Compound	Space group	Method	E_f [eV/atom]
Al₂ZrGe	I4/mmm	DFT (r2SCAN)	-0.47
chalcopyrite AlCuSe₂	I4̄2d	r2SCAN+rVV10	-0.74
Al₁₀MgO₁₆	R3m	DFT (r2SCAN)	-3.27
RuSc₃C₄	Immm	DFT (r2SCAN)	-0.58
CuGa3P2Se2	P-4m2	r2SCAN+rVV10	-0.53
Ni₄ZrP₂	P4₂/mnm	DFT (r2SCAN)	-0.85
CuGeON	Pmc2₁	DFT (r2SCAN)	-0.63
ZnY₃N	Pnma	DFT (r2SCAN)	-0.98
AlHf₂C MAX phase	-	DFT (r2SCAN)	-0.77
Co₂FeY₂	Immm	DFT (r2SCAN)	-0.08
distorted infinite-layer FeCaO₂	-	r2SCAN+U	-2.35
CdNaCsS₂	I4̄m2	DFT (r2SCAN)	-1.16